DFT results

one-shot HSE06 on r²SCAN+rVV10 orbitals and geometries gives the 6-cation-layer brookite TiO₂(001) slab in vacuum (indices for (a, b, c) = (9.2, 5.4, 5.1) Å, 1 H₂O(ads) per 50 Å² on each side) (remark: not checked against measurements; sensitive to the arrangement of H; the k-mesh can miss a band edge) an ionisation energy (mean of both faces) of 8.32 eV.
B2GP-PLYP-D3(BJ)//ωB97X-D3(BJ) predicts that the gas-phase ion-pair formation e⁻ + RhCp(py) → RhCp⁻ + pyridine⁺ + e⁻ (py: pyridine) (remark: not checked against measurements) has a thermochemical threshold energy at 0 K of 11.07 eV.
a collision-limit estimate on ωB97M-V//PBE0-D3(BJ) predicts that the gas-phase reaction Hf(OMe)4(py) → Hf(OMe)4 + pyridine (py: pyridine) (remark: not checked against measurements) has a log10 of an upper bound on the high-pressure rate constant in s⁻¹ (200 °C) of 10.9, a log10 of an upper bound on the high-pressure rate constant in s⁻¹ (300 °C) of 12.2 and a log10 of an upper bound on the high-pressure rate constant in s⁻¹ (400 °C) of 13.0.
DFT (r2SCAN) gives an O atom (bonded to 1 In and 2 Ga; 3.25 Å from the defect) at interstitial H (charge +1; as a hydroxyl; nearest metals Ga at 2.5 Å, Ga at 2.7 Å, In at 2.8 Å, Ga at 3.3 Å and Ga at 3.9 Å) in a-InGaZnO₄ (low density, 4.75 g/cc) (remark: such values missed their lab check; a learned potential made the glass; includes a lasting rearrangement of the glass) a quadrupole coupling C_Q of ¹⁷O of 4.85 MHz and a field-gradient asymmetry η of 0.11.
transition-state theory on optB88-vdW//r²SCAN+rVV10 predicts that 3-hexyne adsorbed on model native oxide of Mo: a-MoO₃, 4.1 OH nm⁻² (surface cell area 1.46 nm²) (remark: not checked against measurements; one patch of a glass that a learned potential made) has a Arrhenius activation energy of molecular desorption (250 °C) of 0.60 eV, a log10 of the rate constant of molecular desorption in s⁻¹ (150 °C) of 9.6, a log10 of the rate constant of molecular desorption in s⁻¹ (250 °C) of 11.0, a log10 of the rate constant of molecular desorption in s⁻¹ (350 °C) of 11.9 and a log10 of the rate constant of molecular desorption in s⁻¹ (450 °C) of 12.6.
RPBE on rescaled r²SCAN geometries gives the bound C–vacancy pair, with the vacancy on the Ni site, in nickel silicide Ni₂Si in Pnma (most stable of the nonequivalent Ni vacancy sites, C with 3 Ni and 3 Si neighbors, including vacancy formation, C uptake from CH₄ with H₂ evolution, Ni chemical potential set by pure Ni) (remark: not checked against measurements) a solution energy (without zero-point energy) of 4.94 eV and a solution energy (with zero-point energy from r2SCAN) of 4.39 eV.
r²SCAN+rVV10 predicts that HNEtMe adsorbed on bare Si(100), with buckled dimers (p(2×2)) (adsorbed without dissociation, 0.85/nm²) has a deformation energy of the surface of 0.26 eV, a deformation energy of the adsorbate of 0.13 eV, an interaction energy of the deformed adsorbate and surface of -2.45 eV and a nonlocal dispersion term of the adsorption energy of -0.32 eV.
RPBE gives 2-atom palladium cluster on the (110) surface of tantalum (lowest total energy among the structures sampled, no cluster-surface reaction) (remark: the same calculation in r2SCAN+rVV10 missed its lab check) a binding energy per atom against isolated adatoms (positive if bound) of -0.03 eV, an energy to detach one atom as an isolated adatom of -0.05 eV and a binding energy per atom against free atoms (positive if bound) of 4.35 eV.
r²SCAN+rVV10//rev-vdW-DF2 gives cyclo[C(CHCH3)CHCHCHCH] adsorbed on Al-terminated RuAl(100) (remark: the same calculation in rev-vdW-DF2 missed its lab check) an adsorption energy (negative if bound) of -2.63 eV and a formation energy (against CH4(g) and H2(g)) of 6.71 eV.
r²SCAN+rVV10 gives Mn impurity at the coincidence-matched Cu(111)/bilayer-graphene heterointerface (interfacial area of 0.66 nm² per solute, 12:13 surface-cell matching, rotated 16.1°, strains of -1.5% and -1.5% applied to the graphene) (remark: the same calculation in r2SCAN missed its lab check; an idealized interface, with no sites tried inside the graphene) a Rice-Wang change in the work of separation per solute atom (negative if embrittling) (solute on the graphene fracture surface) of 3.18 eV and a change in the work of separation per area (solute on the graphene fracture surface) of 0.77 J/m².
RPBE-D3//r²SCAN+rVV10 predicts that MoF6 adsorbed on a free sheet of graphene (coverage 0.77 per nm², intact) (remark: not checked against measurements) has an adsorption energy (negative if bound) of -0.58 eV.
HSE06 on r²SCAN geometries gives an In atom (bonded to 5 O; to 6 O without the defect; 2.83 Å from the defect) at an O vacancy holding one H (charge -1; as H on metal; the missing O was bonded to 2 In, 1 Ga and 1 Zn; nearest metals In at 1.5 Å, In at 1.8 Å, In at 2.6 Å, In at 2.8 Å and Ga at 3.4 Å) in amorphous indium gallium zinc oxide with an atomic ratio of In:Ga:Zn = 2:3:1 (remark: such values missed their lab check, which had only other elements; a learned potential made the glass; metals trap two of the electrons, and in HSE06 such forms are almost never as stable as charge +1) a quadrupole coupling C_Q of ¹¹⁵In of -233 MHz.
DFT (r2SCAN) predicts that vacancy-trapped iodine in Cu in Fm-3m (remark: not checked against measurements; the small cell strains the interstitial, raising its energy) has a log10 of the vacancies per host atom needed to trap half of the I (100 °C) of -59.5, a log10 of the vacancies per host atom needed to trap half of the I (400 °C) of -32.4 and a log10 of the vacancies per host atom needed to trap half of the I (800 °C) of -19.9.
r²SCAN+rVV10 gives wurtzite Al0.75Sc0.25N with Ca on 2.08% of the cation sites and Hf on 2.08% of the cation sites (stress-free, one quasi-random Al34Sc12HfCaN48 cell, lowest unconstrained path found for polarization reversal in 48 formula units) (remark: not checked against measurements) a switching barrier of 74.9 meV per formula unit.
hybrid DFT (HSE06) predicts that the point defect C_{Al} in 2H-AlN (charge +2, spin 1/2, about Cs symmetry, nucleus: N with 4 Al at 1.87 to 1.91 Å, 2.89 Å from the atom with the most spin, mean of 2 alike) has a principal ¹⁴N hyperfine value (smallest in size) of 1.32 MHz, a principal ¹⁴N hyperfine value (middle in size) of 1.33 MHz, a principal ¹⁴N hyperfine value (largest in size) of 8.08 MHz and a core-polarization part of the isotropic ¹⁴N hyperfine coupling of -2.08 MHz.
ωB97M-V without VV10//ωB97X-D3(BJ) gives gaseous TaF3(OH) (name: trifluoro(hydroxo)tantalum) a dipole moment of 2.87 D.